[r²SCAN] Ag9In2Sn (space group P4/mmm): ε1 at 633 nm = -20, absorptive part ε2 of the complex permittivity for 633 nm light = 6.2
[r²SCAN] Cr2IrAl2B2 (space group Cmmm): electric field gradient Vzz at Cr = 1.48 ×10²¹ V/m², Cr-site field-gradient asymmetry parameter = 0.56, Cr quadrupolar coupling constant CQ (absolute value) = 5.38 MHz, max. NQR freq. (Cr) = 2.83 MHz, electric field gradient Vzz at Al = -0.41 ×10²¹ V/m², Al-site field-gradient asymmetry parameter = 0.43
[r²SCAN] CS₄Y₅ (space group No. 139): formation energy from the elements = -1.94 eV atom⁻¹
[r²SCAN+rVV10] Fr2Hg3Po2 (space group C2/m): avg. Bader vol. (Fr) = 42.7 Å^3, avg. Bader vol. (Hg) = 33.7 Å^3, avg. Bader vol. (Po) = 52.0 Å^3
[r²SCAN] titanium tantalum carbide Ti₃TaC₄ (space group No. 221): volume-specific absorption cross-section σ_abs/V of a small sphere in H₂O (400–700 nm) = 9.0 μm²/μm³, volume-specific absorption cross-section σ_abs/V of a small sphere in H₂O (700–1350 nm) = 9.5 μm²/μm³
[r²SCAN shifted to the HSE06 gap] Ac₃N₅Nb₂S₂ (space group No. 139): calculated absorption onset energy minus bandgap = 0.24 eV, direct absorption onset at α = 10 μm⁻¹ = 1.67 eV, optical absorption coefficient for vertical transitions at a wavelength of 589 nm = 13 per μm, photovoltaic efficiency limit of a 0.5 μm film from direct optical transitions = 18.9 %
[r²SCAN] LaCdTl (space group P63/mmc): occupation n_6s per Tl atom = 1.4, thallium 6s band centre (filled states only, Fermi level at zero) = -6.81 eV, occupation n_6p per Tl atom = 2.7, thallium 6p band centre (filled states only, Fermi level at zero) = -1.70 eV
[r²SCAN] cobalt rhodium phosphide CoRhP (space group No. 129): ⟨ε2^inter⟩ (800–2500 nm) = 24
[r²SCAN+rVV10] Ge₂SeTe₃Y₆ (space group No. 12): interband contribution to ε2 at 0.5 eV = 8.0, interband contribution to ε2 at 0.75 eV = 3.1, interband contribution to ε2 at 1 eV = 2.1, interband contribution to ε2 at 1.25 eV = 4.0, interband contribution to ε2 at 1.5 eV = 7.0, interband contribution to ε2 at 2 eV = 9.2
[r²SCAN] rubidium sodium aluminum oxide Rb₂NaAlO₃ (space group No. 12): electron band mass = 0.42 m_e
[r²SCAN+rVV10] C₁₈H₁₂CuKN₂O₂ (space group No. 2): electron band mass = 6.80 m_e
[r²SCAN+rVV10] silicon monotelluride (SiTe) (space group No. 5): bulk modulus B = 21 GPa
[r²SCAN+U] lanthanum nickel scandium oxide La₂NiScO₆ (space group No. 14): occupation n_5d per La atom = 1.1, La 5d-band center vs. VBM (occupied states) = -2.67 eV, occupation n_4f per La atom = 0.2, La 4f-band center vs. VBM (occupied states) = -1.78 eV, occupation n_3d per Ni atom = 8.0, Ni 3d-band center vs. VBM (occupied states) = -3.31 eV
[r²SCAN+rVV10] Ba₂Cu₂STe₂ (space group No. 12): mh* (∥ b) = 0.30 m_e, valence-band hole effective mass at an angle of 4° to c = 1.4 m_e, hole mass 4° off the bc-plane normal = 5.3 m_e
[r²SCAN] YAuZnGa₂ intermetallic (space group No. 119): occupation n_4d per Y atom = 2.1, yttrium 4d band centre (filled states only, Fermi level at zero) = -2.26 eV, occupation n_5d per Au atom = 9.6, gold 5d band centre (filled states only, Fermi level at zero) = -5.24 eV, occupation n_3d per Zn atom = 9.9, zinc 3d band centre (filled states only, Fermi level at zero) = -7.58 eV
[r²SCAN] Y2PdAgGa4 (space group Amm2): ⟨q_Bader⟩(Y) = 1.66 e, ⟨q_Bader⟩(Pd) = -1.12 e, ⟨q_Bader⟩(Ag) = -0.87 e, ⟨q_Bader⟩(Ga) = -0.33 e